DFT results

| Compound | Symmetry | Case | Theory | Remark | Result |
|---|---|---|---|---|---|
| Hf5Co2Sb | Fmmm | neutral Hf on the Co site, calculated in a cell of 32 atoms | r2SCAN | - | average nearest-neighbor outward relaxation at the defect site 0.165 Å; largest host-atom relaxation distance 0.349 Å |
| Rb2PtTe2 | C2/m | substitutional Bi on the Pt site, on 1 of 7 sublattice sites | r2SCAN | - | M_tot per cell 1 μB; largest on-site spin moment 0.324 μB |
| Ag12AlGa5 | P-62m | - | HSE06 | - | formation enthalpy -0.05 eV per atom |
| Hf4Cr2CN5 | P-3m1 | neutral N vacancy (next to 6 Cr), 48-atom cell, from the pure elements | PBEsol | - | formation energy 1.01 eV |
| barite (BaSO4) | - | (001) slab, 7.1-Å-thick slab | r2SCAN | - | EA 0.93 eV |
| Ti6Ag3Au5 | Amm2 | - | r2SCAN | doubtful | calculated bandgap 0.00 eV |
| ordered Mo0.5W1.5OsTe4 | P1 | - | HSE06 | - | directionally averaged hole effective mass (harmonic mean) 0.470 mₑ; mixing enthalpy with respect to P-1 Mo2OsTe4 and P-1 W2OsTe4 -1.913 meV per atom |
| ordered MgS0.25Te0.75 | Pmm2 | substitutional P on the S site, on 1 of 4 sublattice sites | r2SCAN | - | calculated max. energy gap near EF 1.809 eV; calculated highest occupied to lowest unoccupied eigenvalue gap 0.523 eV |
| ordered GaP0.6As0.4 | Imm2 | (100) slab, 7.8-Å-thick slab | PBEsol | - | EA 4.13 eV |
| Sr3Au2Ga4 | C2/m | (001) slab, 16.9-Å-thick slab | PBEsol | - | density of states N(E) averaged over approximately EF ± 0.2 eV 0.523 states/eV per atom |
| Ca2LuSbO6 | R-3 | (11-20) slab, 5.7-Å-thick slab | PBEsol+D3 | - | EA 2.92 eV |
| Cu7Al6 | R-3m | (10-11) slab, 8.3-Å-thick slab | PBEsol | - | WF 4.60 eV |